Calculated properties

tetragonal Al2RhFe(110) surface (#123) (8.2 Å film) was studied in BEEF-vdW, where its WF equals 4.75 eV. Within LDA, tetragonal BiIn3Ba(100) surface (#107) (7.3 Å film) (remark: doubtful: the cells may differ in a second way, such as a distortion that only some of them made, so their differences needn't come from the stated change) is found to have a WF of 3.78 eV. Within r2SCAN+D3(BJ), tetragonal SnAu3Pd4(100) surface (#139) (10.4 Å film) is found to have a WF of 4.85 eV. Within HSE06, monoclinic MoWTa3(010) surface (#12) (4.5 Å film) is found to have a WF of 4.67 eV. orthorhombic MoTa3Si2(110) surface (#42) (8.7 Å film) was studied in r2SCAN, where its WF equals 3.98 eV. Within LDA, tetragonal Al8Si(101) surface (#139) (14.4 Å film) is found to have a WF of 4.30 eV. A (100) film of AlZr2Si2 (about 8 Å thick (on the ordered crystal's own axes), with Ga for the outermost Al) was studied in N12-SX, where its WF equals 4.02 eV. Within r2SCAN, tetragonal Co2YSi2(100) surface (#139) (5.7 Å film) is found to have a WF of 4.17 eV. Within PBEsol, tetragonal NbTa2TiC4(100) surface (#119) (6.6 Å film) is found to have a WF of 3.48 eV. Within r2SCAN, tetragonal AgRuZrSc(110) surface (#99) (4.5 Å film) is found to have a WF of 3.65 eV. rhombohedral Ni2RhBa2(11-20) surface (#166) (4.2 Å film) was studied in r2SCAN, where its WF equals 2.52 eV. C substituting for N in a sheet of ZrNCl (1 in 8) was studied in MS1 (remark: doubtful), where its WF equals 6.71 eV. A sheet of rhombohedral ZrBrCl (#160) (4 layers) was studied in BEEF-vdW (remark: doubtful), where its WF equals 4.59 eV. Within r2SCAN, the (100) surface of Sr4Au2N (I4/mmm) (7.6 Å film) is found to have a WF of 2.52 eV. A (100) film of Ga3ZnCa (about 8 Å thick, with Mg for the outermost Ca) was studied in HSE06 (remark: doubtful), where its WF equals 4.22 eV. Within r2SCAN, a sheet of HfTiSe3Te (Pm) (2 layers) (remark: doubtful) is found to have a WF of 5.14 eV. monoclinic Mo8W2Nb(110) surface (#12) (8.3 Å film) was studied in PBEsol, where its WF equals 4.22 eV. Within r2SCAN+rVV10, a sheet of rhombohedral OsLi2Cl6 (#148) (1 layer) (remark: doubtful: the run may have ended in a false, metastable or unconverged electronic or spin state) is found to have a WF of 6.26 eV. trigonal Na2K3RbAs2(11-20) surface (#156) (8.0 Å film) was studied in PBEsol (remark: doubtful), where its WF equals 2.69 eV. Within PBEsol, the (11-20) surface of Sc4RhAu2Ag (R-3m) (9.4 Å film) is found to have a WF of 3.54 eV. The (010) surface of LuPtAl (Pnma) (8.7 Å film) was studied in r2SCAN+SOC, where its WF equals 4.16 eV. tetragonal Ga3Mn2(110) surface (#83) (8.5 Å film) was studied in PBEsol, where its WF equals 4.26 eV. Within optPBE-vdW, tetragonal TaTi8(110) surface (#139) (18.4 Å film) is found to have a WF of 4.31 eV. Within PBEsol, tetragonal PtRhScY(110) surface (#99) (9.4 Å film) is found to have a WF of 3.68 eV.